According to r2SCAN, an N dangling bond (backed by three Ga) with added H near the interface of Al2O3 on GaN(0001) (1.3 Å into the GaN from interface 2, the N face, (000-1), of GaN against Al2O3) (remark: one site in one model; shallow levels aren't counted; a lower structure may be missing) has a stable charge state across the GaN band gap of 0.00 e.